Simulation summary

crystal  symmetry  functional  remark  ΔHf [eV/atom]  measured
orthorhombic Ru3Cr5  Cmmm  rVV10  doubtful: it includes the strain energy of another functional's geometry  0.20  -
monoclinic Pt2V2S6TeSe  Cm  DFT-r2SCAN  doubtful: it includes the strain energy of another functional's geometry  -0.64  -
trigonal NiCoPt  P3m1  N12  -  0.06  -
Ta2Sn  I4/mmm  r²SCAN+SOC  -  -0.04  -
monoclinic Mo2W4ZrHfC6  Pm  PET-OMat-S (machine-learned potential)  -  -0.28  -
tetragonal SnNi2La2SiAs2  P4mm  DFT-PBEsol  -  -0.83  -
hexagonal InNaPH  P63mc  DFT-r2SCAN  -  -0.36  -
monoclinic In2Au3Co3  Pm  DFT-r2SCAN  -  0.09  -
tetragonal Ir3PtZr2Si4  P-4m2  SCAN  doubtful: it includes the strain energy of another functional's geometry  -1.10  -
tetragonal Al2CdO4  P-42m  DFT-PBEsol  -  -2.40  Al2CdO4 (cubic): formation enthalpy -1916.9 kJ/mol, or -2.8382 eV/atom (298 K)
SnSi2  Pm  PET-MAD-S 1.6 (machine-learned potential)  -  0.14  -
monoclinic RhNb5  C2/m  DFT-PBEsol  -  -0.19  -